amorphous form of InGaZnO4, Ga atom (with a share of the trapped electrons; neighbours O at 1.90, 1.91 and 1.95 Å; nearest metal In at 2.95 Å; 1.38 Å from the defect) at an O vacancy (charge 0; the missing O was bonded to 3 In and 1 Ga; nearest metals Ga at 1.4 Å, In at 1.9 Å, In at 2.2 Å, In at 2.6 Å and Ga at 3.4 Å) | LAK ΔSCF on r²SCAN geometries (remark: not checked against measurements; a learned potential made the glass) | ΔEB(Ga 2p) with respect to the pristine-film Ga average: -0.12 eV
amorphous form of Ga2O3, Ga atom (with a share of the trapped electrons; neighbours O at 1.87, 1.90 and 1.94 Å; nearest metal Ga at 2.39 Å; 4.55 Å from the defect) at interstitial H (charge -1; as a hydroxyl; nearest metals Ga at 2.5 Å, Ga at 2.5 Å, Ga at 2.8 Å, Ga at 3.0 Å and Ga at 3.0 Å) | HSE06 ΔSCF on r²SCAN geometries (remark: not checked against measurements; a learned potential made the glass; metals trap two of the electrons, and in HSE06 such forms are almost never as stable as charge +1; includes a lasting rearrangement of the glass; without the cell's charged background, about 0.2 eV higher per unit of positive charge) | ΔEB(Ga 2p) with respect to the pristine-film Ga average: -0.32 eV